Calculated properties

vacuum-separated Hf0.5Zr0.5O2 (100) slab containing 4 cation planes and constructed from the non-centrosymmetric orthorhombic structure (space group Pca2_1), polar c axis, layer-by-layer Hf/Zr ordering, 2 adsorbed H2O per face per 26 Å² surface unit cell; one-shot HSE06 on r²SCAN+rVV10 orbitals and geometries (remark: not checked against measurements; sensitive to the arrangement of H; the k-mesh can miss a band edge); electron affinity from the bulk CBM at the positive polar surface 1.11 eV; electron affinity from the bulk CBM at the negative polar surface 1.42 eV
a free-standing (001) film of 6 cation layers cut from tetragonal (P42/nmc) ZrO2, indexed on a 3.6 × 3.6 × 5.2 Å cell, at -1.5% biaxial strain, bare; r²SCAN+rVV10 (remark: not checked against measurements; the k-mesh can miss a band edge); χ (bulk CBM, two-surface average) 3.45 eV
a free-standing (111) film of 5 cation layers cut from non-polar orthorhombic (Pbcn) HfO2, indexed on a 4.9 × 5.7 × 5.2 Å cell, with 1 HF taken up on each face per 48 Å² cell; one-shot HSE06 on r²SCAN+rVV10 orbitals and geometries (remark: not checked against measurements; sensitive to the arrangement of H; the k-mesh can miss a band edge); χ (bulk CBM, two-surface average) 2.19 eV